First-principles data

- COOH adsorbed on Ru(10-15) precovered with 2.4 Me-amd per nm², 1.69 nm² cell, Me-amd: N,N'-dimethylacetamidinate: rev-vdW-DF2 sum of net atomic Bader charges over the adsorbate -0.50 e, adsorption-induced work function change 0.16 eV, top harmonic vibrational frequency of the adsorbed species 3384 1/cm